{"compound": "Al(CH2CHCH2)Cl2/RhAl(110) with mixed Al/Rh termination", "method": "detailed balance with unit sticking on rev-vdW-DF2", "remark": "this method missed its lab check on binding energies", "log10 k_des (s⁻¹) at 200 °C": -7.6, "log10 k_des (s⁻¹) at 300 °C": -3.0, "log10 k_des (s⁻¹) at 400 °C": 0.2}
{"compound": "GaAs", "system": "point defect W_Ga", "method": "HSE", "remark": "spin-orbit coupling matters here, and is left out; less sure for a partly filled d or f shell; a charge may not be stable", "trap level Et − Ev (1−/0) [eV]": 1.31, "trap depth Ec − Et (1−/0) [eV]": 0.04}